Calculations on interstitial F (Fᵢ) in Zr₂AlC MAX phase (P6₃/mmc) with DFT-r2SCAN yield a binding energy of one added F atom of 3.98 eV, a volume that one added F atom takes up of 2.5 Å³ and a change of the cell's net moment with one F atom added of 0.00 μB.

With DFT-r2SCAN, we obtain for interstitial F (Fᵢ) in CoNi₃Si₄ (P2₁/m) a binding energy of one added F atom of -0.37 eV, a volume that one added F atom takes up of 15.0 Å³ and a change of the cell's net moment with one F atom added of 0.00 μB.

With DFT-r2SCAN, we obtain for interstitial F (Fᵢ) in Ta₃AlC (Cmcm) a binding energy of one added F atom of 1.41 eV, a volume that one added F atom takes up of 8.2 Å³ and a change of the cell's net moment with one F atom added of 0.00 μB.

Calculations on interstitial F (Fᵢ) in Zr₃Ta₃N (Fd-3m) with DFT-r2SCAN yield a binding energy of one added F atom of 4.19 eV, a volume that one added F atom takes up of 3.5 Å³ and a change of the cell's net moment with one F atom added of 0.00 μB.

Calculations on interstitial F (Fᵢ) in MgHg₂Se₃ (Imm2) with r²SCAN+rVV10 (remark: may include the filling of a band) yield a binding energy of one added F atom of 2.72 eV.

With DFT-r2SCAN, we obtain for interstitial F (Fᵢ) in Pd₆Al₅ (Immm) (remark: with the framework broken) a binding energy of one added F atom of 2.47 eV.

With DFT-r2SCAN, we obtain for interstitial F in Pt2Ga2Al (P-3m1) a binding energy of one added F atom of 2.32 eV, a volume that one added F atom takes up of 6.4 Å³ and a change of the cell's net moment with one F atom added of 0.00 μB.

Calculations on interstitial F (Fᵢ) in Nb₁₀C₇ (C2/m) with DFT-r2SCAN yield a binding energy of one added F atom of 2.59 eV, a volume that one added F atom takes up of 4.5 Å³ and a change of the cell's net moment with one F atom added of 0.00 μB.

Calculations on interstitial F (Fᵢ) in Th₄Pd₁₅Zn (P4/mmm) with DFT-r2SCAN yield a binding energy of one added F atom of 1.59 eV, a volume that one added F atom takes up of 15.1 Å³ and a change of the cell's net moment with one F atom added of 0.00 μB.

Calculations on interstitial F (Fᵢ) in MgHf₃N (Cmcm) with DFT-r2SCAN yield a binding energy of one added F atom of 3.87 eV, a volume that one added F atom takes up of 4.6 Å³ and a change of the cell's net moment with one F atom added of 0.00 μB.

Calculations on interstitial F (Fᵢ) in PbTe₃ (P4/mmm) with r²SCAN+rVV10 yield a binding energy of one added F atom of 2.16 eV, a volume that one added F atom takes up of 78.0 Å³ and a change of the cell's net moment with one F atom added of 0.00 μB.

Calculations on interstitial F (Fᵢ) in MgPt₅ (Cmmm) with DFT-r2SCAN yield a binding energy of one added F atom of -0.25 eV, a volume that one added F atom takes up of 13.2 Å³ and a change of the cell's net moment with one F atom added of 0.00 μB.